DFT results

compound; case; method; remark; result
SiO2/Si(001) under 1.5% biaxial compressive strain; "Si atom (bonded to 1 H at 1.52 Å and 4 O at 1.70 to 1.72 Å; bonded to the added H; 5.4 Å into the amorphous SiO2 from the interface) at interstitial H (charge -1; 5.1 Å into the amorphous SiO2 from the interface) in a stack"; PBEsol ΔSCF on HSE06 geometries; "atoms' shifts narrowly missed their lab check; one small model of the interface; the frozen core made Si's shifts 12% too large in test molecules; includes this model's interface dipole"; "BE(Si 2p) − mean BE(Si 2p inside defect-free Si) 1.94 eV; initial-state Si 2p CLS vs. the mean line of the defect-free Si interior -0.12 eV; final-state relaxation part of the Si 2p chemical shift vs. the average line inside defect-free silicon 2.06 eV"
SiO2 on the polar faces of 4H-SiC; "Si atom (bonded to 4 C at 1.78 to 1.93 Å; 2.3 Å from the defect's centre; 4.4 Å into the 4H-SiC from the interface at the Si face (0001) of 4H-SiC) at a Si vacancy (charge -2; 5.8 Å into the 4H-SiC from the interface at the Si face (0001) of 4H-SiC) in a stack"; HSE06 ΔSCF; "atoms' shifts narrowly missed their lab check; one small model of the interface; the frozen core made Si's shifts 12% too large in test molecules"; EB(Si 2p) − ⟨EB⟩(Si 2p inside defect-free 4H-SiC) -0.80 eV